Calculated properties

Formula  Case  Method  Hirshfeld charge of Cu in the first product [e]  Distance between the newly bonded N and H atoms in the second product [Å]  N-H Mayer BO (bond formed, product 2)  N Hirshfeld charge (product 2) [e]
Cu(acac)2(g) + NH₂(g) → Cu(CH₃C(O)CHC(CH₂)O)(acac)(g) + NH₃(g)  acac: acetylacetonate  ωB97X-D3(BJ)  0.65  1.01  1.00  -0.33